Relaxed structures from a DFT study of O on C's site at the 30° Shockley partial in C (Fd-3m)

They can include metastable forms and reference structures, such as a clean host or a free molecule. Learned potentials proposed many of the starting structures, and made any amorphous part.

The defect in the dipole's cell (C575O), relaxed in r2SCAN:
576
Lattice="13.4648 -12.3769 0.6472 12.7765 12.3769 -0.4994 0 0 10.0687" pbc="T T T"
C 7.857 5.922 -0.176
C 10.813 3.853 -0.057
C 16.622 4.38 -0.076
C 12.256 5.91 -0.053
C 16.611 5.911 -0.086
C 9.328 6.433 -0.109
C 18.056 6.429 -0.128
C 9.34 7.987 -0.091
C 9.402 1.783 -0.024
C 13.776 1.8 0.012
C 10.848 2.311 -0.017
C 15.212 2.32 -0.011
C 15.181 3.859 -0.044
C 12.267 4.368 -0.044
C 13.711 6.421 -0.049
C 13.719 7.961 -0.034
C 10.816 8.489 -0.041
C 15.17 8.47 -0.044
C 10.854 10.032 0.009
C 15.193 10.009 -0.007
C 12.329 10.546 0.034
C 8.116 -0.292 0.133
C 12.398 -0.262 0.085
C 9.508 0.237 0.076
C 13.831 0.256 0.065
C 8.142 -1.855 0.205
C 18.384 -4.355 0.307
C 6.736 -3.943 0.311
C 6.735 -2.456 0.303
C 5.28 -4.431 0.374
C 19.859 -3.825 0.378
C 19.862 -2.246 0.355
C 3.851 -1.86 0.468
C 21.383 -1.768 0.593
C 3.885 -0.282 0.56
C 2.504 0.25 0.624
C 2.629 1.816 0.742
C 25.876 -0.264 0.766
C 21.587 -0.221 0.811
C 24.454 0.265 0.802
C 4.13 2.318 0.804
C 4.162 3.865 0.864
O 20.247 0.439 0.979
C 21.676 2.378 0.978
C 21.68 3.909 1.003
C 5.644 4.361 0.977
C 7.121 6.45 1.045
C 20.242 1.93 1.059
C 8.607 3.845 1.139
C 18.791 4.403 1.111
C 18.784 5.926 1.108
C 6.026 -0.437 1.201
C 7.183 1.746 1.155
C 15.952 1.809 1.249
C 8.639 2.296 1.187
C 17.381 2.335 1.206
C 13.003 3.854 1.224
C 17.354 3.873 1.172
C 10.07 4.367 1.179
C 14.45 4.369 1.214
C 10.062 5.916 1.168
C 14.438 5.907 1.205
C 11.526 6.426 1.199
C 15.886 6.42 1.185
C 11.538 7.97 1.218
C 15.89 7.953 1.194
C 13.001 8.48 1.235
C 14.578 -0.257 1.333
C 18.893 -0.219 1.306
C 11.659 0.251 1.333
C 16.011 0.265 1.307
C 11.594 1.795 1.267
C 13.037 2.313 1.258
C 13.035 10.023 1.278
C 14.492 10.537 1.279
C 11.746 -10.544 1.385
C 13.205 -10.029 1.387
C 13.239 -8.485 1.429
C 14.703 -7.974 1.446
C 13.235 -3.86 1.441
C 13.201 -2.318 1.407
C 10.288 -1.816 1.417
C 14.644 -1.8 1.399
C 10.228 -0.272 1.36
C 7.347 0.203 1.351
C 10.35 -7.964 1.468
C 10.353 -6.43 1.479
C 14.714 -6.429 1.465
C 11.801 -5.915 1.459
C 16.18 -5.916 1.496
C 11.788 -4.377 1.45
C 16.171 -4.365 1.486
C 8.887 -3.884 1.495
C 17.639 -3.84 1.525
C 8.861 -2.346 1.464
C 17.603 -2.286 1.476
C 6.009 -1.91 1.55
C 19.089 -1.736 1.517
C 19.119 -6.448 1.62
C 7.457 -5.94 1.559
C 7.451 -4.419 1.555
C 20.595 -4.358 1.689
C 4.558 -3.918 1.657
C 4.573 -2.394 1.671
C 22.076 -3.862 1.8
C 4.738 0.213 1.794
C 22.106 -2.312 1.866
C 23.605 -1.817 1.924
C 1.783 -0.271 1.863
C 0.365 0.258 1.899
C 23.709 -0.254 2.042
C 22.296 0.285 2.098
C 4.865 1.766 2.059
C 22.367 1.845 2.199
C 6.386 2.248 2.303
C 6.385 3.825 2.286
C 19.514 3.902 2.346
C 20.96 4.41 2.291
C 7.856 5.922 2.341
C 19.524 2.379 2.369
C 7.858 4.357 2.357
C 16.625 4.378 2.441
C 16.613 5.911 2.43
C 9.327 6.435 2.408
C 18.058 6.428 2.387
C 9.339 7.99 2.428
C 9.394 1.782 2.496
C 13.78 1.799 2.528
C 18.111 1.833 2.463
C 10.845 2.308 2.501
C 15.216 2.318 2.505
C 10.811 3.852 2.46
C 15.184 3.858 2.472
C 12.267 4.367 2.472
C 12.256 5.91 2.463
C 13.712 6.422 2.467
C 13.721 7.963 2.482
C 10.815 8.49 2.477
C 15.175 8.473 2.472
C 10.851 10.034 2.529
C 15.206 10.014 2.507
C 13.912 -10.551 2.63
C 12.406 -0.261 2.6
C 16.745 -0.243 2.578
C 9.469 0.239 2.606
C 13.839 0.256 2.58
C 18.173 0.289 2.553
C 12.324 10.547 2.551
C 11.038 -10.022 2.671
C 15.386 -10.035 2.655
C 11.065 -8.481 2.708
C 15.424 -8.492 2.705
C 12.519 -7.969 2.698
C 12.527 -6.429 2.713
C 13.983 -5.915 2.718
C 9.617 -4.39 2.741
C 13.972 -4.373 2.709
C 11.057 -3.867 2.709
C 15.427 -3.856 2.721
C 11.026 -2.326 2.677
C 15.391 -2.313 2.681
C 8.12 -1.836 2.727
C 12.462 -1.806 2.654
C 16.839 -1.784 2.688
C 8.025 -0.301 2.661
C 16.899 -7.987 2.755
C 8.183 -6.445 2.793
C 16.912 -6.434 2.774
C 9.627 -5.923 2.751
C 18.383 -5.921 2.841
C 18.382 -4.356 2.826
C 6.717 -3.901 2.832
C 6.702 -2.355 2.823
C 5.278 -4.422 2.891
C 19.856 -3.825 2.896
C 19.862 -2.25 2.888
C 3.886 -1.86 2.982
C 21.382 -1.768 3.122
C 3.99 -0.302 3.064
C 2.551 0.246 3.122
C 25.865 -0.263 3.285
C 24.442 0.267 3.325
C 2.64 1.811 3.253
C 4.135 2.31 3.316
C 21.512 -0.221 3.351
C 4.164 3.862 3.378
C 21.664 2.377 3.506
C 21.68 3.902 3.523
C 5.645 4.359 3.493
C 20.242 0.406 3.647
C 20.244 1.862 3.608
C 18.79 4.399 3.633
C 18.784 5.923 3.624
C 7.121 6.45 3.562
C 7.161 1.738 3.681
C 8.632 2.29 3.706
C 17.38 2.335 3.728
C 8.603 3.842 3.657
C 13.004 3.854 3.74
C 17.353 3.872 3.691
C 10.069 4.365 3.696
C 14.45 4.369 3.73
C 10.061 5.914 3.685
C 14.438 5.907 3.721
C 11.526 6.425 3.716
C 15.885 6.419 3.701
C 11.539 7.969 3.734
C 15.888 7.951 3.712
C 18.952 -0.209 3.83
C 11.662 0.251 3.842
C 16.011 0.266 3.83
C 11.596 1.795 3.781
C 15.952 1.809 3.77
C 13.038 2.313 3.774
C 13.002 8.48 3.75
C 13.037 10.023 3.791
C 14.496 10.537 3.791
C 11.742 -10.544 3.904
C 13.202 -10.028 3.904
C 13.237 -8.486 3.947
C 13.201 -2.318 3.925
C 10.29 -1.816 3.929
C 14.644 -1.8 3.917
C 10.235 -0.271 3.867
C 14.579 -0.257 3.854
C 7.271 0.201 3.935
C 10.348 -7.964 3.987
C 14.701 -7.974 3.963
C 10.353 -6.431 3.997
C 14.713 -6.429 3.982
C 11.8 -5.915 3.977
C 16.177 -5.917 4.013
C 11.789 -4.377 3.968
C 16.169 -4.369 4.003
C 8.887 -3.885 4.006
C 13.235 -3.86 3.958
C 17.632 -3.844 4.043
C 8.863 -2.347 3.975
C 17.604 -2.294 3.995
C 19.064 -1.743 4.032
C 19.119 -6.449 4.136
C 7.457 -5.942 4.067
C 7.451 -4.421 4.061
C 20.595 -4.358 4.207
C 4.553 -3.921 4.178
C 4.563 -2.401 4.207
C 5.984 -1.907 4.16
C 22.076 -3.86 4.321
C 22.105 -2.308 4.383
C 23.606 -1.813 4.446
C 1.794 -0.272 4.368
C 4.659 0.219 4.377
C 0.374 0.258 4.404
C 5.97 -0.434 4.524
C 23.714 -0.252 4.578
C 22.294 0.285 4.634
C 4.844 1.775 4.587
C 22.364 1.844 4.718
C 6.378 2.26 4.824
C 6.382 3.829 4.804
C 20.957 4.414 4.809
C 19.521 2.383 4.894
C 19.511 3.905 4.877
C 7.858 4.357 4.874
C 7.857 5.921 4.858
C 16.611 5.911 4.946
C 9.328 6.433 4.924
C 18.056 6.428 4.903
C 9.342 7.985 4.942
C 9.402 1.783 5.01
C 13.776 1.8 5.045
C 18.111 1.832 4.984
C 10.849 2.31 5.017
C 15.212 2.319 5.022
C 10.813 3.853 4.977
C 15.181 3.859 4.989
C 12.267 4.368 4.989
C 16.621 4.38 4.957
C 12.257 5.909 4.98
C 13.711 6.421 4.984
C 13.72 7.961 4.999
C 10.818 8.488 4.992
C 15.17 8.47 4.99
C 10.859 10.03 5.042
C 15.194 10.009 5.026
C 13.916 -10.551 5.143
C 12.399 -0.262 5.118
C 16.752 -0.243 5.107
C 9.508 0.237 5.11
C 13.833 0.256 5.098
C 18.174 0.285 5.065
C 12.333 10.545 5.067
C 11.037 -10.021 5.191
C 15.389 -10.037 5.169
C 11.066 -8.481 5.226
C 15.425 -8.493 5.22
C 12.519 -7.969 5.216
C 12.527 -6.428 5.231
C 13.982 -5.915 5.235
C 13.971 -4.373 5.226
C 11.055 -3.866 5.226
C 15.425 -3.857 5.239
C 11.023 -2.325 5.194
C 15.39 -2.314 5.199
C 8.142 -1.855 5.239
C 12.459 -1.805 5.171
C 16.838 -1.787 5.206
C 8.117 -0.293 5.167
C 16.9 -7.989 5.271
C 8.181 -6.439 5.31
C 16.912 -6.436 5.29
C 9.626 -5.92 5.268
C 9.615 -4.387 5.258
C 18.38 -4.359 5.342
C 6.736 -3.944 5.344
C 6.735 -2.456 5.336
C 18.383 -5.923 5.358
C 5.281 -4.432 5.405
C 19.854 -3.826 5.414
C 19.853 -2.251 5.397
C 3.852 -1.86 5.501
C 21.376 -1.766 5.639
C 3.885 -0.282 5.593
C 2.505 0.251 5.657
C 25.887 -0.264 5.8
C 24.473 0.264 5.835
C 2.629 1.815 5.776
C 4.13 2.317 5.838
C 21.516 -0.215 5.896
C 4.161 3.864 5.898
C 21.669 2.385 6.023
C 21.683 3.909 6.04
C 5.644 4.36 6.012
C 20.229 1.909 6.145
C 18.783 4.421 6.147
C 18.78 5.935 6.143
C 7.122 6.448 6.079
C 6.026 -0.437 6.235
C 7.183 1.746 6.189
C 8.639 2.296 6.221
C 17.371 2.342 6.24
C 8.607 3.844 6.173
C 17.348 3.88 6.207
C 10.07 4.366 6.213
C 14.449 4.37 6.248
C 10.062 5.915 6.202
C 14.438 5.908 6.238
C 11.527 6.425 6.233
C 15.885 6.421 6.218
C 15.889 7.954 6.228
C 15.998 0.266 6.345
C 11.594 1.795 6.3
C 15.945 1.811 6.286
C 13.036 2.313 6.292
C 13.003 3.854 6.258
C 11.539 7.969 6.251
C 13.003 8.479 6.269
C 13.038 10.022 6.311
C 14.495 10.536 6.313
C 11.754 -10.543 6.418
C 13.209 -10.028 6.42
C 13.2 -2.318 6.442
C 14.641 -1.8 6.434
C 10.228 -0.272 6.394
C 14.573 -0.256 6.37
C 18.89 -0.208 6.35
C 7.347 0.203 6.385
C 11.659 0.252 6.367
C 13.24 -8.485 6.463
C 10.351 -7.96 6.503
C 14.703 -7.974 6.48
C 10.354 -6.428 6.513
C 14.713 -6.43 6.499
C 11.801 -5.914 6.494
C 16.177 -5.918 6.53
C 11.789 -4.376 6.485
C 16.168 -4.37 6.52
C 8.887 -3.883 6.529
C 13.235 -3.86 6.475
C 8.862 -2.345 6.498
C 17.599 -2.3 6.513
C 10.288 -1.816 6.451
C 19.056 -1.749 6.546
C 20.218 0.434 6.465
C 7.456 -5.936 6.593
C 7.451 -4.417 6.589
C 17.631 -3.847 6.56
C 6.009 -1.91 6.583
C 19.119 -6.45 6.654
C 20.596 -4.362 6.721
C 4.557 -3.917 6.69
C 4.573 -2.394 6.705
C 22.08 -3.867 6.833
C 4.738 0.213 6.828
C 22.113 -2.32 6.89
C 1.788 -0.271 6.898
C 0.372 0.258 6.934
C 23.617 -1.82 6.955
C 23.746 -0.256 7.072
C 22.361 0.274 7.13
C 4.865 1.766 7.093
C 22.392 1.853 7.225
C 6.386 2.248 7.338
C 6.385 3.825 7.32
C 20.959 4.424 7.323
C 19.506 2.451 7.393
C 19.502 3.939 7.386
C 7.859 4.356 7.391
C 7.857 5.921 7.375
C 9.328 6.433 7.442
C 18.056 6.435 7.423
C 9.394 1.782 7.53
C 18.097 1.849 7.494
C 10.845 2.308 7.536
C 15.212 2.321 7.54
C 10.811 3.852 7.495
C 15.181 3.86 7.508
C 12.267 4.367 7.507
C 16.621 4.382 7.475
C 12.256 5.909 7.498
C 16.611 5.915 7.465
C 13.712 6.422 7.502
C 9.342 7.986 7.46
C 13.722 7.962 7.516
C 10.818 8.487 7.511
C 15.176 8.473 7.507
C 15.207 10.014 7.542
C 12.404 -0.261 7.636
C 16.728 -0.242 7.624
C 9.469 0.24 7.641
C 13.835 0.257 7.616
C 18.124 0.288 7.567
C 13.777 1.8 7.563
C 10.857 10.03 7.559
C 12.329 10.545 7.586
C 13.916 -10.551 7.664
C 11.051 -10.016 7.703
C 15.388 -10.035 7.689
C 11.072 -8.476 7.74
C 15.425 -8.492 7.74
C 12.522 -7.966 7.732
C 12.529 -6.427 7.748
C 13.971 -4.373 7.744
C 11.057 -3.865 7.744
C 11.026 -2.326 7.712
C 15.389 -2.315 7.717
C 12.461 -1.805 7.689
C 16.835 -1.787 7.723
C 8.025 -0.301 7.695
C 16.9 -7.987 7.789
C 8.184 -6.437 7.827
C 16.912 -6.435 7.808
C 9.629 -5.919 7.785
C 13.983 -5.914 7.752
C 9.618 -4.387 7.775
C 15.425 -3.857 7.756
C 8.119 -1.836 7.761
C 18.383 -5.923 7.875
C 5.277 -4.419 7.926
C 18.382 -4.359 7.859
C 6.717 -3.899 7.867
C 19.859 -3.83 7.928
C 6.702 -2.354 7.858
C 19.862 -2.262 7.907
C 3.886 -1.86 8.017
C 21.4 -1.779 8.139
C 3.991 -0.302 8.099
C 2.553 0.245 8.158
C 20.27 0.431 8.219
C 25.876 -0.264 8.323
C 21.586 -0.226 8.344
C 2.641 1.811 8.288
C 24.46 0.266 8.355
C 4.135 2.31 8.351
C 4.165 3.862 8.412
C 21.681 2.395 8.518
C 5.645 4.359 8.528
C 20.258 1.904 8.567
C 21.688 3.915 8.55
C 7.122 6.448 8.597
C 7.161 1.738 8.716
C 8.632 2.29 8.741
C 8.603 3.842 8.691
C 17.35 3.879 8.727
C 10.069 4.365 8.731
C 18.785 4.417 8.666
C 10.061 5.914 8.72
C 18.781 5.934 8.663
C 15.884 6.421 8.737
C 15.887 7.952 8.748
C 18.967 -0.205 8.798
C 11.595 1.796 8.816
C 15.946 1.811 8.805
C 13.037 2.313 8.809
C 17.374 2.341 8.757
C 13.003 3.854 8.776
C 14.449 4.37 8.766
C 14.437 5.907 8.756
C 11.527 6.425 8.751
C 11.539 7.969 8.769
C 13.003 8.479 8.785
C 13.038 10.022 8.826
C 14.496 10.537 8.827
C 11.751 -10.542 8.936
C 13.208 -10.027 8.939
C 10.234 -0.27 8.902
C 14.574 -0.256 8.892
C 11.661 0.252 8.877
C 16.001 0.267 8.865
C 13.24 -8.484 8.981
C 10.354 -7.957 9.018
C 14.703 -7.973 8.998
C 10.356 -6.426 9.03
C 14.714 -6.428 9.017
C 11.802 -5.913 9.011
C 16.179 -5.916 9.048
C 11.789 -4.375 9.002
C 16.17 -4.367 9.037
C 8.888 -3.883 9.04
C 13.235 -3.859 8.993
C 8.863 -2.346 9.01
C 13.2 -2.318 8.96
C 17.607 -2.293 9.027
C 10.29 -1.816 8.963
C 14.642 -1.8 8.952
C 19.079 -1.74 9.049
C 7.271 0.201 8.97
C 7.457 -5.936 9.102
C 7.451 -4.417 9.096
C 17.637 -3.843 9.076
C 19.119 -6.449 9.17
C 20.597 -4.36 9.239
C 4.553 -3.92 9.214
C 4.563 -2.401 9.243
C 5.984 -1.906 9.195
C 22.078 -3.865 9.353
C 22.112 -2.315 9.407
C 1.795 -0.272 9.405
C 4.659 0.219 9.412
C 0.375 0.258 9.441
C 23.609 -1.818 9.474
C 5.97 -0.434 9.559
C 23.713 -0.254 9.597
C 22.289 0.292 9.635
C 4.844 1.775 9.622
C 22.369 1.853 9.737
C 6.382 3.829 9.839
C 20.962 4.417 9.837
C 6.378 2.26 9.858
C 19.532 2.373 9.889
C 19.518 3.906 9.894
C 7.858 4.357 9.909
C 18.116 1.835 10.007
C 16.761 -0.244 10.129
C 18.201 0.295 10.071
C 13.917 -10.551 10.179
C 11.042 -10.02 10.22
C 15.389 -10.037 10.204
C 12.52 -7.968 10.25
C 11.023 -2.325 10.229
C 15.392 -2.312 10.233
C 12.458 -1.805 10.206
C 16.845 -1.784 10.237
C 11.067 -8.479 10.258
C 15.426 -8.492 10.255
C 16.901 -7.988 10.306
C 8.182 -6.436 10.344
C 12.528 -6.427 10.265
C 16.913 -6.434 10.325
C 9.627 -5.92 10.302
C 13.984 -5.914 10.27
C 9.615 -4.387 10.293
C 13.972 -4.372 10.261
C 11.056 -3.865 10.261
C 15.428 -3.855 10.273
C 18.385 -5.921 10.392
